First-principles data

| compound | space group | method | reflectance (450 nm) [%] | reflectance (550 nm) [%] | reflectance (633 nm) [%] | reflectance (650 nm) [%] |
|---|---|---|---|---|---|---|
| NiRu2Ir3 | C2/m | r2SCAN | 73 | 76 | 78 | 78 |
| Zn13Ca | Fm-3c | r2SCAN | 72 | 70 | 69 | 68 |
| LaTaRu | P4/nmm | r2SCAN | 50 | 54 | 53 | 53 |
| Cu2NpGe2 | I4/mmm | r2SCAN | 47 | 49 | 51 | 52 |